Simulation summary

rev-vdW-DF2 run on reaction dmpd* + O* → CH3C(CH)CHC(CH2)CH3* + OH* on Ru(10-15), dmpd: 2,4-dimethylpentadienyl (remark: not checked against measurements) finished: ΔEr (each adsorbed species calculated separately) = 0.75 eV
optB88-vdW//r2SCAN+rVV10 run on bare Mo(110), reaction Ru(EtCp)(dmpd) → Ru(dmpd)* + EtCp* (Ru(EtCp)(dmpd) = (2,4-dimethylpentadienyl)(ethylcyclopentadienyl)ruthenium), 1.12 nm² cell (remark: not checked against measurements) finished: reaction energy to the adsorbed products, relative to the separated reactants = -3.85 eV